HSEsol predicts that Ba₂Hf₂O₉SrTi (space group Cmmm, #65) (remark: doubtful: it includes the strain energy of another functional's geometry) has an enthalpy of mixing ΔH_mix from the Cmmm end members Ba₂SrTi₃O₉ and Ba₂SrHf₃O₉ of 4.770 meV/atom.